formula	space group	system	theory	remark	result
Hf1 N2 W1	P6̄m2, #187	shear strain of +4.5% between the [0001] and [112̄0] directions	MACE-MPA-0 (machine-learned potential)	-	E(ε) − E(0) 5.631 meV/atom; shear stress τ 3.745 GPa
B1 C1 Os1	P6₃mc, #186	-	DFT (LDA)	-	electronic density of states near the Fermi level (within about 0.2 eV) 0.441 states/eV per atom
wurtzite CuCl	P63mc	+1% biaxial strain in the (0001) plane	PW91	-	E(ε) − E(0) 0.733 meV/atom; ⟨σ∥⟩ (tension positive) 0.594 GPa
Co6 Ni5 Rh1	P3m1, #156	-	DFT (LDA)	-	calculated VBM–CBM gap 0.00 eV
MnRhNiPb	F-43m	-	DFT (PBEsol)	-	ρ 11.77 g/cm^3; nearest-neighbor distance averaged over all atoms 2.688 Å; a-axis lattice constant 6.207 Å; mean Pb-site bond distance (CN = 8) 2.688 Å
F3 Li1 Zn1	Pnma, #62	-	SevenNet-0 (machine-learned potential)	-	bulk modulus B 73 GPa
Cr1 Hg1 O3	P4/mbm, #127	-	DFT (r2SCAN)	-	maximum spin magnetic moment on a single atom 2.400 μB
ordered GaSe₀.₅S₀.₅	P6̄m2, #187	-	r2SCAN+D3(BJ)	doubtful: it includes the strain energy of another functional's geometry	E_f -0.75 eV per atom